First-principles data

* BiAsO3 in P21/c: r2SCAN+SOC spin-splitting energy ΔE (VB) 0.00 meV, linear-in-k valence-band spin-splitting parameter 0.00 eV Å, conduction-band spin splitting 0.00 meV, spin-splitting coefficient α_CB 0.00 eV Å
* C12H8N6 in P21/c: r2SCAN+SOC spin-splitting energy ΔE (VB) 0.00 meV, linear-in-k valence-band spin-splitting parameter 0.00 eV Å, conduction-band spin splitting 0.00 meV, spin-splitting coefficient α_CB 0.00 eV Å
* Sc2O2Te in I4/mmm: r2SCAN+SOC spin-splitting energy ΔE (VB) 0.00 meV, linear-in-k valence-band spin-splitting parameter 0.00 eV Å, conduction-band spin splitting 0.00 meV, spin-splitting coefficient α_CB 0.00 eV Å
* potassium sodium lead arsenide (KNaPb2As2) in P3m1: r2SCAN+SOC spin-splitting energy ΔE (VB) 140 meV, conduction-band spin splitting 250 meV, spin-splitting coefficient α_CB 2.1 eV Å
* Ag4TeO5 in C2/c: r2SCAN+SOC spin-splitting energy ΔE (VB) 0.00 meV, linear-in-k valence-band spin-splitting parameter 0.00 eV Å, conduction-band spin splitting 0.00 meV, spin-splitting coefficient α_CB 0.00 eV Å
* C6H7O2P in Pna21: r2SCAN+SOC spin-splitting energy ΔE (VB) 0.00 meV, conduction-band spin splitting 0.00 meV
* InGa7N8 in Cm: r2SCAN+SOC spin-splitting energy ΔE (VB) 0.00 meV, conduction-band spin splitting 0.00 meV
* Na2LaIrH8 in P-3m1: r2SCAN+SOC spin-splitting energy ΔE (VB) 0.00 meV, linear-in-k valence-band spin-splitting parameter 0.00 eV Å, conduction-band spin splitting 0.00 meV, spin-splitting coefficient α_CB 0.00 eV Å
* BaPdCl6 in C2/c: r2SCAN+SOC spin-splitting energy ΔE (VB) 0.00 meV, linear-in-k valence-band spin-splitting parameter 0.00 eV Å, conduction-band spin splitting 0.00 meV, spin-splitting coefficient α_CB 0.00 eV Å
* strontium mercury bromide (Sr3HgBr8) in R-3m: r2SCAN+SOC spin-splitting energy ΔE (VB) 0.00 meV, linear-in-k valence-band spin-splitting parameter 0.00 eV Å, conduction-band spin splitting 0.00 meV, spin-splitting coefficient α_CB 0.00 eV Å
* barium lanthanum titanium nitride (BaLa2TiN4) in Cmcm: r2SCAN+SOC spin-splitting energy ΔE (VB) 0.00 meV, linear-in-k valence-band spin-splitting parameter 0.00 eV Å, conduction-band spin splitting 0.00 meV, spin-splitting coefficient α_CB 0.00 eV Å
* Ag2TeSeS2 in Cc: r2SCAN+SOC spin-splitting energy ΔE (VB) 29 meV, linear-in-k valence-band spin-splitting parameter 0.48 eV Å, conduction-band spin splitting 13 meV, spin-splitting coefficient α_CB 0.19 eV Å
* vacancy-ordered double perovskite Rb2TeBr6: r2SCAN+SOC spin-splitting energy ΔE (VB) 0.00 meV, linear-in-k valence-band spin-splitting parameter 0.00 eV Å, conduction-band spin splitting 0.00 meV, spin-splitting coefficient α_CB 0.00 eV Å
* MgCdS2 in I41/amd: r2SCAN+SOC spin-splitting energy ΔE (VB) 0.00 meV, linear-in-k valence-band spin-splitting parameter 0.00 eV Å, conduction-band spin splitting 0.00 meV, spin-splitting coefficient α_CB 0.00 eV Å
* C16H20FNO2 in P1: r2SCAN+SOC spin-splitting energy ΔE (VB) 0.00 meV, conduction-band spin splitting 0.00 meV
* cesium silver titanium telluride (Cs2Ag2TiTe4) in C222: r2SCAN+SOC spin-splitting energy ΔE (VB) 15 meV, linear-in-k valence-band spin-splitting parameter 0.19 eV Å, conduction-band spin splitting 0.00 meV, spin-splitting coefficient α_CB 0.10 eV Å